* Fe3Ni3Ge2 (R3m): r2SCAN meta-GGA (remark: the magnetic order is undecided) largest atomic moment 3.03 μB, magnetisation 0.00 T, size of the spin polarisation at Fermi level 0.0 %, lead of parallel spins over the best other order -2 meV per magnetic atom
* GdNiGe2 (Cmcm): r2SCAN meta-GGA largest atomic moment 7.09 μB, magnetisation 0.00 T, size of the spin polarisation at Fermi level 0.0 %, lead of parallel spins over the best other order -9 meV per magnetic atom
* U2Pt5In4 (P-3m1): r2SCAN meta-GGA largest atomic moment 2.25 μB, magnetisation 0.00 T, size of the spin polarisation at Fermi level 0.0 %, lead of parallel spins over the best other order -59 meV per magnetic atom
* SmMoO3 (Pnma): r2SCAN+U (remark: 4f moments left out) largest atomic moment 1.68 μB, magnetisation 0.00 T, lead of parallel spins over the best other order -67 meV per magnetic atom